{"formula": "4H-SiC", "case": "vacancy–Cl complex (VSi–ClC), on the hexagonal site of Si and the quasi-cubic site of C, net spin 1 μB at charge +2 and 2 μB at charge +1", "xc": "hybrid DFT (HSE06)", "remark": "the spin is unsure; may be a broken-symmetry spin state; such energies were too low in their lab check", "vertical emission energy if radiative (electron capture at charge +2) [eV]": 2.02, "vertical photoionization energy (electron release from charge +1) [eV]": 2.57, "vertical emission energy if radiative (hole capture at charge +1) [eV]": 0.57, "vertical photoionization energy (hole release from charge +2) [eV]": 1.12}
{"formula": "alpha-quartz SiO2", "sg": "#154", "case": "Na–Ge complex (Na_i–Ge_Si), net spin 1 μB at charge 0 and 0 μB at charge -1, in a metastable form at charge 0", "xc": "DD-r2SCAN", "remark": "it has rearranged away from the named sites; one charge is never the lowest (negative U); such values missed their lab check", "vertical emission energy if radiative (electron capture at charge 0) [eV]": 3.21, "vertical photoionization energy (electron release from charge -1) [eV]": 6.17, "vertical emission energy if radiative (hole capture at charge -1) [eV]": 4.41, "vertical photoionization energy (hole release from charge 0) [eV]": 7.37}
{"formula": "hexagonal GaN", "case": "interstitial Ta (Ta_i), net spin 0 μB at charge +5 and 1 μB at charge +4", "xc": "DD-r2SCAN", "remark": "the same atoms are lower as another defect; an unsure charge correction; such values missed their lab check", "vertical emission energy if radiative (electron capture at charge +5) [eV]": 2.05, "vertical photoionization energy (electron release from charge +4) [eV]": 3.60, "vertical emission energy if radiative (hole capture at charge +4) [eV]": 0.09, "vertical photoionization energy (hole release from charge +5) [eV]": 1.64}
{"formula": "bixbyite In2O3", "sg": "Ia-3", "case": "Tc on In's site, on the In site with 6 O neighbours at a mean 2.18 Å, net spin 2 μB at charge +2 and 3 μB at charge +1, in a metastable form at charge +2", "xc": "hybrid DFT (HSE06)", "remark": "such energies were too low in their lab check", "vertical emission energy if radiative (electron capture at charge +2) [eV]": 0.78, "vertical photoionization energy (electron release from charge +1) [eV]": 2.56}
{"formula": "c-BN", "case": "interstitial H (H_i), net spin 0 μB at charge +1 and 1 μB at charge 0", "xc": "DFT (r2SCAN)", "remark": "such energies were too low in their lab check", "vertical emission energy if radiative (electron capture at charge +1) [eV]": 0.81, "vertical photoionization energy (electron release from charge 0) [eV]": 2.47, "vertical emission energy if radiative (hole capture at charge 0) [eV]": 2.52, "vertical photoionization energy (hole release from charge +1) [eV]": 4.19}
{"formula": "baddeleyite-type HfO2", "case": "Cu–La complex (Cu_i–La_Hf), net spin 1 μB at charge -1 and 0 μB at charge -2", "xc": "DFT (r2SCAN)", "remark": "one charge is never the lowest (negative U); the host also self-traps holes; such energies were too low in their lab check", "vertical emission energy if radiative (hole capture at charge -2) [eV]": 3.03}
{"formula": "alpha-Al2O3", "case": "substitutional Ag impurity at the Al site (AgAl), net spin 0 μB at charge +2 and 1 μB at charge +1", "xc": "DFT (r2SCAN)", "remark": "such energies were too low in their lab check", "vertical emission energy if radiative (electron capture at charge +2) [eV]": 5.95, "vertical photoionization energy (hole release from charge +2) [eV]": 1.20}
{"formula": "beta-Si3N4", "sg": "#176", "case": "C–C complex (CSi–CSi), net spin 0 μB at charge 0 and 1 μB at charge -1, in a metastable form at charge -1", "xc": "DFT (r2SCAN)", "remark": "one charge is never the lowest (negative U); the pair isn't bound at some charges; such energies were too low in their lab check", "vertical emission energy if radiative (electron capture at charge 0) [eV]": 1.10, "vertical photoionization energy (electron release from charge -1) [eV]": 2.96, "vertical emission energy if radiative (hole capture at charge -1) [eV]": 2.02, "vertical photoionization energy (hole release from charge 0) [eV]": 3.89}